Calculated properties

Calculations on W$_{3}$NbS$_{6}$Se$_{2}$ (Imm2, No. 44) with GFN1-xTB (tight binding) yield a density of states within about 0.4 eV of the Fermi level of 0.434 states/eV per atom.
With HSE06, we obtain for a neutral praseodymium vacancy defect in PrBa$_{2}$SbO$_{6}$ (R-3, No. 148) (calculated in a cell of 40 atoms) a calculated gap between filled and empty levels of 2.728 eV, a net spin moment of the cell of 3 μB and a largest spin moment on one atom of 1.068 μB.
With PET-OMat-S (machine-learned potential), we obtain for CoMoGe$_{4}$ (Pmc2$_{1}$, No. 26) an energy of formation of -0.04 eV per atom.
Calculations on the (110) face of Bi$_{4}$CuAu$_{5}$ (I4, No. 79) (18.2 Å thick) with r2SCAN yield a surface energy of 0.41 J/m².
Calculations on the (001) face of CuCd$_{2}$P$_{2}$O$_{8}$ (P-1, No. 2) (19.5 Å thick) with HISS yield a largest spin moment on one atom of 0.801 μB.
With r2SCAN, we obtain for P_S in monoclinic Ga₂SSeTe (Cm) (1 in 6) a lattice constant a of 12.89 Å, a lattice constant b of 3.878 Å, a lattice constant c of 5.831 Å, a mean distance from the doped site to its 3 nearest neighbours of 2.325 Å and a change in volume per atom of -0.432 %.
With r²SCAN+rVV10, we obtain for the (11-20) surface of RbNaPb2As2 (P3m1) (10.7 Å film) an ionization potential of 3.50 eV.
With PBEsol, we obtain for Cd$_{2}$Mg$_{2}$S$_{3}$Te (R3m, No. 160) an elastic Debye temperature of 224.6 K.
With r²SCAN+D3(BJ), we obtain for V$_{2}$NbTaO$_{10}$ (P1, No. 1) a calculated widest gap near the Fermi level of 2.136 eV and a calculated gap between filled and empty levels of 2.136 eV.
With rVV10, we obtain for ScGeTe$_{3}$ (P2$_{1}$/m, No. 11) a calculated band gap of 0.00 eV.
Calculations on the (110) face of AlRhIrMg (F-43m, No. 216) (8.5 Å thick) with r2SCAN yield a work function of 4.49 eV.
With LDA+U, we obtain for the (001) surface of WV2O6 (P42/mnm) (17.2 Å film) (remark: doubtful: it includes the strain energy of another functional's geometry) a surface energy of 2.01 J/m².
Calculations on cadmium on the aluminum site in L21 AlCo$_{2}$Mn (1-in-8 replacement) with PBEsol yield a density of states within about 0.4 eV of the Fermi level of 0.819 states/eV per atom, a spin polarisation near the Fermi level of 58.56 %, a net spin moment of the cell of 31.46 μB and a largest spin moment on one atom of 2.674 μB.
Calculations on the (111) face of Rh$_{3}$Pu (Pm-3m, No. 221) (9.1 Å thick) with PBEsol yield a work function of 4.10 eV.
Calculations on Sb substituting for Si in α-quartz SiO2 (P3221) (11.1% Sb) with mBJ yield a net spin moment of the cell of 1 μB and a largest spin moment on one atom of 0.253 μB.
Calculations on a (10-10) film of CuMg$_{5}$ (thickness ≈ 9 Å, indexed as {11-20} in the underlying hexagonal cell, In substituted for the outermost Mg) with r2SCAN yield a work function of 4.13 eV.
Calculations on the (100) face of IrTi$_{4}$Zr (C2/m, No. 12) (8.1 Å thick) with PBEsol yield a surface energy of 2.42 J/m².
With HSE03, we obtain for phosphorus on the arsenic site (next to 1 Ga and 3 In) in GaIn$_{6}$As$_{3}$Sb$_{4}$ (P1, No. 1) (1-in-6 replacement) a calculated gap between filled and empty levels of 0.000 eV.
Calculations on HfSnGe2O8 (Cmmm) with PBEsol yield a calculated band gap of 1.76 eV.
Calculations on a neutral oxygen self-interstitial in GdSiO (C2/m, No. 12) (calculated in a cell of 24 atoms) with HSE06 yield a calculated widest gap near the Fermi level of 1.097 eV, a calculated gap between filled and empty levels of 1.097 eV, a net spin moment of the cell of 0.000 μB and a largest spin moment on one atom of 6.930 μB.
With r2SCAN, we obtain for the (110) face of WAs (I4$_{1}$md, No. 109) (7.1 Å thick) a surface energy of 1.40 J/m².
Calculations on Ag substituting for Rh (site 5 of 7) in RhCo (P3m1) (14.3% Ag) with r2SCAN yield a lattice constant a of 2.641 Å, a lattice constant c of 29.48 Å, a mean distance from the doped site to its 12 nearest neighbours of 2.737 Å and a change in volume per atom of 1.851 %.
Calculations on Co$_{2}$RhMo (P3m1, No. 156) with SevenNet-l3i5 (machine-learned potential) (remark: without LO-TO splitting) yield a top optical phonon of 277 cm⁻¹.
Calculations on ZrCu$_{2}$Tl$_{2}$S$_{4}$ (C2/m, No. 12) with HSE06 yield an energy of formation of -0.88 eV per atom.
Calculations on the (001) surface of bct Sn (I4/mmm) (16.9 Å film) with MGGAC yield a work function of 4.39 eV. Measurements on Sn (I41/amd) find a work function of 4.4 eV (W0 in W = W0 + alpha T, extrapolated to 0 K, thermionic emission).
With PBEsol, we obtain for In$_{2}$TlRbI$_{4}$ (P2/m, No. 10) a mean distance from I to its 6 nearest neighbours of 3.479 Å.
With HISS, we obtain for the (10-10) face of FeMg$_{2}$BaH$_{8}$ (P-3m1, No. 164) (11.7 Å thick) a calculated band gap of 4.43 eV.
Calculations on a neutral antimony vacancy defect (site 4 of 5) in Al$_{7}$As$_{2}$Sb$_{5}$ (P1, No. 1) (calculated in a cell of 42 atoms) with r2SCAN (remark: doubtful: the moment doesn't fit the electron count, so bands are partly filled on this k-mesh) yield a net spin moment of the cell of 0.778 μB and a largest spin moment on one atom of 0.101 μB.
With MEAM (force field), we obtain for a neutral Ir vacancy (site 2 of 2) in Ir (C2/m) (27-atom cell, from the pure elements) a defect formation energy of 3.44 eV.
With EV93, we obtain for the (11-20) surface of SrIrGaO6 (P312) (10.3 Å film) an electron affinity of 5.29 eV.
With HSE06, we obtain for a neutral Cd-on-Sn antisite (site 2 of 3) in CdSn3O4 (P21/m) (32-atom cell) a calculated widest gap near the Fermi level of 0.894 eV and a calculated gap between filled and empty levels of 0.894 eV.
With SOGGA, we obtain for HgCe (Pm-3m, No. 221) an energy of formation of -0.25 eV per atom.